Computed values

HSE06 on r2SCAN geometries predicts that an O atom (bonded to 1 Ga and 2 Zn; 3.52 Å from the defect) at interstitial H (charge +1; as a hydroxyl; nearest metals Ga at 2.4 Å, Zn at 2.6 Å, Ga at 3.2 Å, Zn at 3.4 Å and Zn at 3.6 Å) in amorphous gallium zinc oxide with an atomic Ga:Zn ratio of 1:1 (remark: such values missed their lab check; a learned potential made the glass; includes a lasting rearrangement of the glass) has a ¹⁷O quadrupolar coupling constant C_Q of 4.82 MHz.
HSE06 on r2SCAN geometries gives interstitial Na at the threading edge (a-type) dislocation in SiC (space group P63mc) (4H polytype, Burgers vector 1/3⟨11-20⟩, line along [0001], glide plane (1-100), lowest core structure found, one defect per 10.1 Å of line) (remark: not checked against measurements) a thermodynamically stable defect charge state at the core, midgap Fermi level of -1 e, an equilibrium charge state q in the bulk for EF = E_VBM + Eg/2 of 1 e, a charge transition level ε(+1/0) at the dislocation core, relative to the bulk VBM of 1.32 eV and a charge transition level ε(0/-1) at the dislocation core, relative to the bulk VBM of 1.40 eV.
rev-vdW-DF2//r2SCAN+rVV10 gives the etch reaction SnF4(s) + 4 C2H6(g) → Sn(C2H5)4(g) + 4 HF(g) of bulk SnF4 (space group I4/mmm) (remark: only r2SCAN+rVV10 has a lab check's verdict) a net reaction energy per atom removed of 4.60 eV.
ωB97X-D3(BJ) gives the gas-phase insertion Al(CH3CH(CH3)O)(CH3)2 + SiHCl → Al(CH3CH(CH3)O)(SiHClCH3)(CH3) an Al Hirshfeld charge (product) of 0.51 e and a Si Hirshfeld charge (product) of 0.19 e.
DFT (r2SCAN) predicts that a Ga atom (bonded to 4 O; 3.54 Å from the defect) at an O vacancy (charge +2; the missing O was bonded to 1 In and 2 Ga; nearest metals Ga at 2.0 Å, Ga at 2.1 Å, In at 2.2 Å, Ga at 3.3 Å and Ga at 3.5 Å) in amorphous In-Ga oxide (In:Ga = 1:2) (remark: not checked against measurements; a learned potential made the glass; without the cell's charged background, about 0.2 eV higher per unit of positive charge; with the core hole its sign may differ) has an initial-state gallium 1s core-electron binding energy minus its mean value in the film without defects of 0.45 eV and an initial-state gallium 1s core-electron binding energy minus that of the same atom without the defect of 0.57 eV.
RPBE//rev-vdW-DF2 gives the splitting of surface-bound CH3CH(CH3)OH into surface-bound CH3CH(CH3)O and H on the iridium (111) surface already carrying 1.9 cyclopentadienyl ligands per square nanometer (surface cell area 1.61 nm²) (remark: the layer has a lower arrangement that the search missed; it binds differently on the clean surface; the clean surface's cell may differ in width) a ΔΔE_TS (covered − clean, each vs. gas phase) of 0.10 eV.
optB88-vdW on rev-vdW-DF2 geometries gives an ordered monolayer of the alcohol C8H18O (R-OH → RO* + H*, R = octyl, H* on a surface anion) on adsorbate-free RuO2(110) (remark: not checked against measurements; r2SCAN+rVV10's magnetism here may be an artefact; a small difference, which magnifies errors; at one density or more, protons moved, so the layer isn't quite the equation's product; at one density or more, without spin, though the layer may be magnetic) an energy change per molecule added on taking the packing density from 3.40 to 5.10 per nm² (negative if energy is released) of -1.9 eV.
DFT (r2SCAN) predicts that an O atom (bonded to 3 Ti at 2.06 to 2.54 Å and 2 Hf at 2.17 to 2.27 Å; 2.6 Å from the defect's centre; 1.5 Å outside the electrode's outer plane that the polarization points away from) at interstitial H (1.8 Å into the orthorhombic Hf0.5Zr0.5O2 from the electrode's outer plane that the polarization points away from) in a stack of orthorhombic Hf0.5Zr0.5O2 between TiN(111) electrodes (remark: one small model of the interface; the stack's own moments are left out) has an oxygen net charge from Bader partitioning of the ground-state density of -1.43 e.
hybrid DFT (HSE06) gives Ti on Al's site next to Y on Al's site in wurtzite AlN (space group P63mc) (charge 0, spin 1/2, about Cs symmetry, nucleus: Al with 4 N at 1.84 to 1.91 Å, 3.22 Å from the atom with the most spin, mean of 2 alike) a ²⁷Al quadrupolar coupling constant of 3.61 MHz, a quadrupolar asymmetry parameter ηQ of 0.49, a Voronoi spin population of the atom of 0.004 electrons, a site-projected net spin of p character (PAW sphere) of 0.001 electrons and a Nd↑ − Nd↓ in the atom's PAW sphere of 0.001 electrons.
DFT (r2SCAN) gives C on O's site next to Sn on Ga's site in β-Ga2O3 (space group C2/m) (charge -1, on the O site with 4 Ga at 1.87 to 2.07 Å and the Ga site with 6 O at 1.94 to 2.07 Å) a Q_O (Bader, single atom at r = 2.2 Å from the defect centre) of -1.31 e, a Q_Ga (Bader, single atom at r = 2.3 Å from the defect centre) of 1.82 e, a Q_O (Bader, single atom at r = 2.3 Å from the defect centre) of -1.33 e, a Q_Ga (Bader, single atom at r = 2.4 Å from the defect centre) of 1.77 e, a Q_O (Bader, single atom at r = 2.4 Å from the defect centre) of -1.31 e and a Q_Ga (Bader, single atom at r = 2.5 Å from the defect centre) of 1.68 e.
rev-vdW-DF2 gives the elementary step H2O* + Cl* ⟶ HCl* + OH* on Cl-precovered Rh(211) at 5.6 Cl per nm² (surface cell area 1.07 nm²) (remark: this method missed its lab check on clean surfaces' barriers) an E_act vs. separately adsorbed reactants of 1.49 eV, an Ea,rev (from separately adsorbed products) of 0.51 eV and a ΔΔE_TS (covered − clean, each vs. gas phase) of 1.14 eV.
binary-encounter-Bethe (BEB) theory on G0W0 levels//ωB97X-D3(BJ) gives gaseous Se(NH2)(NEtMe) (name: amido(ethylmethylamido)selenium) (remark: this method missed its lab check) a maximum total ionisation cross section by electron impact of 19.0 Å².
DFT (r2SCAN) predicts that H interstitial defect in the vicinity of the monoclinic HfO2(001)/a-SiO2 interface (0.2 Å into the amorphous SiO2 from interface 2, bonded to 1 O at charge +2, bonded to 1 Hf + 1 Si at charge -1, Fermi level at the VBM of monoclinic HfO2, against H2 molecules) (remark: one site in one model; includes a wider rearrangement of the stack; its rebonding leaves an atom further out short of a bond; the H stays a proton, with its electrons on the stack's own atoms; not checked against measurements) has a defect formation energy in charge state 0 of 1.71 eV.
hybrid DFT (HSE06) gives a pair made of a Mg-for-B substitution and a Mg-for-B substitution in cubic boron nitride (space group #216) (charge -1, spin 1/2, about C2v symmetry, nucleus: N with 4 B at 1.54 to 1.58 Å, 2.37 Å from the atom with the most spin, mean of 4 alike) a ¹⁴N isotropic hyperfine coupling constant of 4.07 MHz, a ¹⁴N anisotropic hyperfine constant b (A∥ = a + 2b) of 2.47 MHz, a quadrupolar coupling constant CQ for nitrogen-14 of 0.42 MHz, a quadrupolar asymmetry parameter ηQ of 0.75, a Voronoi spin population of the atom of 0.036 electrons and a s-orbital spin population in the atom's PAW sphere of 0.002 electrons.
r2SCAN ΔSCF predicts that an In atom (with a share of the trapped electrons; neighbours O at 2.23, 2.33, 2.41 and 2.53 Å; nearest metal Ga at 3.05 Å; 3.9 Å from the defect) at interstitial H (charge -1; as a hydroxyl; nearest metals Ga at 2.3 Å, Ga at 2.5 Å, Ga at 2.5 Å, Ga at 2.6 Å and Ga at 2.7 Å) in amorphous phase of In-Ga-Zn-O with 1:4:1 cation stoichiometry (remark: not checked against measurements; a learned potential made the glass; it may ionize in a larger cell; metals trap two of the electrons, and in HSE06 such forms are almost never as stable as charge +1; without the cell's charged background, about 0.2 eV higher per unit of positive charge) has a ΔEB(In 3d) with respect to the pristine-film In average of -0.75 eV.
LAK on r2SCAN geometries predicts that an O atom (bonded to 1 In and 2 Zn; 3.98 Å from the defect) at interstitial H (charge -1; as a hydroxyl; nearest metals Zn at 2.3 Å, Zn at 2.5 Å, Ga at 2.6 Å, Ga at 2.6 Å and Zn at 2.7 Å) in amorphous phase of In-Ga-Zn-O with 1:3:6 cation stoichiometry (remark: such values missed their lab check; a learned potential made the glass; it may ionize in a larger cell; metals trap two of the electrons, and in HSE06 such forms are almost never as stable as charge +1) has a ¹⁷O quadrupolar coupling constant C_Q of 4.96 MHz.
r2SCAN ΔSCF on r2SCAN+rVV10 geometries gives a Hf atom (in C6H18HfN3; bonded to 3 N, and to Ta of the surface) of the adsorbed product of the step Hf(NMe2)4 → Hf(NMe2)3* + NMe2* on pristine Ta(110) (θ = 0.81 nm⁻²) (remark: not checked against measurements; the product may have lower forms; less sure for a transition metal in a compound) a ΔBE Hf 4f7/2 + φ (ref. Hf bonded to 4 N in gaseous Hf(NMe2)4, φ of the adsorbate-free surface) of -0.43 eV, an initial-state part of the Hf 4f7/2 shift (relative to Hf bonded to 4 N in gaseous Hf(NMe2)4, after adding the adsorbate-free surface's work function) of 2.27 eV and a final-state (screening) part of the Hf 4f7/2 shift (relative to Hf bonded to 4 N in gaseous Hf(NMe2)4, after adding the adsorbate-free surface's work function) of -2.70 eV.
RPBE gives diffusion of Ni along the (10-12)[1-210] symmetric tilt GB in hcp Ru (remark: the same calculation in r2SCAN missed its lab check) a migration energy of the Ni–vacancy pair on Ru sites along [1-210] of 2.35 eV, a migration energy of the Ni–vacancy pair on Ru sites along [10-1-1] of 2.44 eV and a Ni interstitial/interstitialcy migration energy, [1-210] direction of 0.70 eV.
PBE0-D3(BJ) on r2SCAN+rVV10 geometries gives the reaction Si-O + H2S → Si-SH + H-O of one molecule with one Si-O bond in hydrogen-free a-SiOC containing 9 at.% carbon (Si42C10O64 cell) (representative scissile bond of 1.67 Å, attacked Si center bearing 3 O and 1 C, departing O 2-fold coordinated by Si with a bond angle of 131°) (remark: barely checked against measurements; the glass is a bond-switching model; other bonds change too; probably about 0.2 eV too low, to judge by coupled cluster on molecules; the highest of 2 saddles) an energy of the activated complex relative to the free gas and the bare glass of 2.22 eV and a reaction barrier measured from the molecule's most stable state beside the bond of 2.75 eV.
rev-vdW-DF2 predicts that the reaction HI* → H* + I* on Si-terminated TaSi2(10-12) precovered with 7.9 Si per nm² (surface cell area 1.53 nm²) (remark: this method missed its lab check on clean surfaces' barriers) has an activation energy from the adsorbed reactant of 0.07 eV, a transition-state energy referenced to the vapour-phase reactant of -0.31 eV and a ΔΔE_TS (covered − clean, each vs. gas phase) of -0.02 eV.
optB88-vdW on rev-vdW-DF2 geometries gives an ordered monolayer of the phosphonic acid C8H19O3P (R-PO(OH)2 → RPO3H* + H*, R = octyl, H* on a surface anion) on adsorbate-free MgO(100) (coverage 4.55 molecules nm⁻², 2 per surface cell) (remark: this kind of calculation missed its lab check; such changes were mostly too negative; protons moved, so the layer isn't quite the equation's product; the molecules pull a cation off the surface, and may etch it) a work function change upon coating (vacuum level shift, no band bending) of 0.08 eV.
r2SCAN on HSE06 geometries predicts that Ga on Al's site next to Zn on Al's site in α-Al2O3 (space group R-3c) (charge 0, spin 1/2, about C1 symmetry, nucleus: O with 4 Al at 1.87 to 2.01 Å, 2.52 Å from the atom with the most spin) (remark: HSE06, which gave the structure, may spread the hole too far) has a ¹⁷O quadrupole coupling constant of -1.06 MHz and a Voronoi spin population of the atom of 0.107 electrons.
optB88-vdW//rev-vdW-DF2 predicts that the reaction Ni(acac)2(g) → Ni(s) + 9/2 C(s) + 2 CO2(g) + 7/2 CH4(g) (acac: acetylacetonate) (remark: this method missed its lab check, putting depositions too far uphill) has a ΔEel for the reaction of -2.71 eV, a ΔG_rxn (200 °C, each gas at 1 bar) of -5.79 eV, a ΔG_rxn (300 °C, each gas at 1 bar) of -6.37 eV and a ΔG_rxn (400 °C, each gas at 1 bar) of -6.93 eV.
r2SCAN+rVV10 gives the band of the Si-O stretch of OH bonded to Si (mixed with the bend of OH bonded to Si; motion of the slab's own bonds; the lower in wavenumber of 2 such; 2 modes per cell) at the reacting site after the step O-Ru(C5H5)* + H2O + H2O → O-Ru(OH)* + CpH + H2O (earlier: RuCp2 binds at O-H and loses Cp as CpH) on OH-terminated α-cristobalite SiO2(101) with 4.9 single Si-OH groups per nm² (cell area 1.6 nm²) (remark: such values missed their lab check in r2SCAN+rVV10; the product may have lower forms) an intensity-weighted harmonic frequency ΣI_iω_i/ΣI_i of 892 cm⁻¹ and a harmonic wavenumber with deuterium substituted for hydrogen of 879 cm⁻¹.
DD-PBE0 on HSE06 geometries gives a pair made of substitutional In and Cr at an interstitial site in diamond cubic silicon (charge +1, spin 2, about Cs symmetry, nucleus: In with 4 Si at 2.45 to 2.68 Å and 1 Cr at 2.61 Å, part of the defect, 2.61 Å from the atom with the most spin) (remark: rough, as it's sensitive to the k-mesh; the isotropic part lacks core polarization) an isotropic hyperfine coupling constant a_iso for ¹¹⁵In of -10.6 MHz and a b(¹¹⁵In) (A∥ = a + 2b) of -9.63 MHz.
DFT-PBEsol gives a single adatom of Ag on a one-layer-thick WS2 sheet (remark: the same calculation in r2SCAN+rVV10 missed its lab check on metal adatoms) an adatom adsorption energy, E_ads = E(slab+atom) − E(slab) − E(atom) of -0.674 eV.
rev-vdW-DF2 predicts that 4L GaSe (AbbA BccB CaaC AccA stacking) (stacking order: bottom → top, anions: uppercase) (remark: not checked against measurements; sensitive to the choice of valence shells) has an interlayer binding energy per unit area per interface of 15.59 meV/Å^2.
hybrid DFT (HSE06) predicts that substitutional nitrogen (N_O) near the interface in an amorphous HfO2-on-InGaZn4O7 stack, both layers amorphous (1.7 Å deep in the a-HfO2 layer measured from interface 2, bonded to 3 Hf) (remark: one site in one model; one charge is only metastable; this method missed its lab check; includes rebonding) has a vertical charge transition level above the VBM of amorphous InGaZn4O7 (charge 0 → +1) of 0.22 eV, an ionic relaxation energy in charge state +1 after a vertical transition from charge state 0 of 2.37 eV and a mass-weighted distortion ΔQ (+1/0) of 8.5 amu^½ Å.
DFT (r2SCAN) predicts that an Ag-for-Al substitution in zinc blende aluminum phosphide (remark: this charge state isn't settled) has a distance between Ag and its nearest neighbor P in the 0 charge state of 2.44 Å and an off-center displacement of Ag (charge state 0) of 0.08 Å.
r2SCAN+rVV10 predicts that the band of the antisymmetric Mo-O stretch of O bonded to C and three Mo (one mode per cell) at the reacting site before the step OMe* → H2C=O* + H* (earlier: OMe is adsorbed alone) on bare Mo(110) (1.1 nm² cell) (remark: not checked against measurements) has an infrared intensity I⊥ (per cell, field perpendicular to the surface plane) of 0.0 km/mol.
RPBE ΔSCF on r2SCAN+rVV10 geometries gives a surface Cu atom (bonded to 9 Cu, and to C of the adsorbate; 0.1 Å above the adsorbate-free surface's top heavy atom; one of 3 alike) beside the adsorbed product of the step InMe3 → InMe2* + Me* on pristine Cu(111) (θ = 1.14 nm⁻²) (remark: its lab check passed, but had no case like this; the product may have lower forms) a Cu 2p3/2 BE (vs. EF, one-point calibration to experiment) of 932.64 eV and a Cu 2p3/2 binding energy shift relative to the substrate peak of -0.17 eV.
G0W0@ωB97X-D3(BJ)//ωB97X-D3(BJ) predicts that gaseous Sn(O)Me2 (name: dimethyloxotin) has a BE of occupied level 1 (levels counted from the highest, degeneracies grouped) of 8.9 eV.